HSE06+BSE run on moganite (O2Si), shear strain of +1.5% between the [010] and [001] directions finished: binding energy of the lowest direct exciton = 1.103 eV, refractive index at 589 nm with excitons = 1.603 [measured: unstrained O2Si (amorphous): refractive index = 1.46 (infrared); unstrained O2Si (α-quartz, P3121): exciton binding energy = 0.6 eV (single crystal, approximate, absorption edge minus first exciton peak)]
MACE-MPA-0 (machine-learned potential) run on Y6IrS12 (R-3) finished: formation energy = -1.55 eV per atom
OFR2 run on IO6PtRb (P-31m) (remark: doubtful: it includes the strain energy of another functional's geometry) finished: energy relative to the P312 order = 247.1 meV/atom
Stillinger-Weber (force field) run on Cd5SeTe4 (I-4) finished: elastic constant C44 = 25.44 GPa, Poisson's ratio (Hill average) = 0.291, longitudinal speed of sound in a polycrystal = 3.542 km/s, transverse speed of sound in a polycrystal = 1.922 km/s, elastic Debye temperature = 199.9 K
GGA-PBEsol run on CaO5Sn2 (C2/c) finished: volume = 14.0 Å³ per atom
GGA-PBEsol run on Al5AsGaP5 (P3m1), -3.6% (0001) biaxial strain finished: calculated band gap = 0.60 eV
LAK run on CdFe6Ta (P4/mmm) finished: density of states within about 0.2 eV of the Fermi level = 0.614 states/eV per atom, spin polarisation near the Fermi level = -31.95 %, largest spin moment on one atom = 2.629 μB
PET-OMAD-S (machine-learned potential) run on Hf3NiO (Cmcm) (remark: without LO-TO splitting) finished: highest zone-center phonon frequency = 441 cm⁻¹
r²SCAN run on KLiSn4Br10 (I422) (remark: doubtful) finished: mean electron effective mass = 0.43 electron masses
r²SCAN run on NbP2 (C2/m), +2% biaxial strain in the (001) plane finished: energy relative to the unstrained cell = 11.71 meV/atom, mean in-plane stress, positive in tension = 5.471 GPa
r²SCAN run on CdSnZn2O4 (Pmm2) finished: lattice constant a = 5.598 Å, lattice constant b = 5.671 Å, lattice constant c = 4.114 Å, density = 5.415 g/cm³, mean distance to the nearest neighbour = 2.047 Å
r²SCAN run on Pb3S2Se4Zn3 (Cm), in the Cd3Zn3S2Se4 lattice finished: calculated band gap = 1.29 eV
LAK run on Al3Fe2Pt (P4/mmm) finished: calculated band gap = 0.00 eV
PET-OMat-S (machine-learned potential) run on LuMn2Sn2 (I4/mmm) (remark: not the ground state) finished: formation energy = -0.09 eV per atom
r²SCAN run on Ag3Se4Te (Cmmm), [001] axis strained uniaxially by +0.5% (remark: doubtful) finished: density of states within about 0.4 eV of the Fermi level = 0.442 states/eV per atom
r2SCAN-L run on AlIn2O6V (R3) finished: net magnetic moment = 0.20 μB per atom
GGA-PBEsol run on TiMn2B4 (Immm) finished: net magnetic moment = 0.53 μB per atom
GGA-PBEsol run on Fe3IrSc2 (R-3m), UUD spin structure finished: density of states within about 0.2 eV of the Fermi level = 1.234 states/eV per atom, spin polarisation near the Fermi level = -12.58 %, largest spin moment on one atom = 1.542 μB, energy relative to the parallel start = 96.69 meV per Fe atom
vdW-DF run on Br6TiZn (Fm-3m) finished: shear modulus (Hill average) = 10.31 GPa, Young's modulus (Hill average) = 27.60 GPa, elastic constant C11 = 42.67 GPa, elastic constant C12 = 21.24 GPa, elastic constant C44 = 10.06 GPa
r²SCAN run on Hg3MgS4 (R3m), +2.4% (0001) biaxial strain, out-of-plane dimension fixed finished: energy relative to the unstrained cell = 11.38 meV/atom, mean in-plane stress, positive in tension = 2.931 GPa
r²SCAN run on perovskite BiInO3 (Pna2_1), +1.5% (100) biaxial strain finished: longest distance from O to its first shell of neighbours = 2.494 Å, strain normal to the (100) plane = -1.421 %
GGA-PBEsol run on Pb3SnCd2Te6 (P-3m1) finished: density of states within about 0.4 eV of the Fermi level = 0.150 states/eV per atom
r²SCAN run on InPd4 (Imma) finished: formation energy = -0.34 eV per atom
GAM run on Ni7Pb (P-6m2) finished: calculated band gap = 0.00 eV
MS-PBEl run on Cu5PtTaTi (Pmm2), -2.4% (001) biaxial strain finished: density of states within about 0.2 eV of the Fermi level = 0.640 states/eV per atom
r²SCAN run on HfNiCuAl (P-3m1) finished: volume = 14.6 Å³ per atom
MS2 run on TaNbWMo (F-43m), +2.25% uniaxial strain along [001] finished: density of states within about 0.2 eV of the Fermi level = 0.621 states/eV per atom, mean Fermi velocity = 7.592 10⁵ m/s, energy relative to the unstrained cell = 6.491 meV/atom, uniaxial stress, positive in tension = 5.832 GPa
GGA-PBEsol run on CdNbPt2 (P4/mmm) finished: formation energy = -0.56 eV per atom
TM run on S5SeSn2W (Cm) (remark: doubtful: it includes the strain energy of another functional's geometry) finished: formation energy = -0.47 eV per atom
r2SCAN+rVV10 run on Co2NbRu2Ti (Imm2), +2.25% (010) biaxial strain finished: density of states within about 0.2 eV of the Fermi level = 1.214 states/eV per atom
MACE-MPA-0 (machine-learned potential) run on Mg3WN4 (C2/m), +1% biaxial strain in the (001) plane finished: energy relative to the unstrained cell = 0.912 meV/atom, mean in-plane stress, positive in tension = 1.137 GPa
GW (G₀W₀@r2SCAN) run on C5H5BO4 (P2_1/c) finished: calculated smallest direct gap = 5.329 eV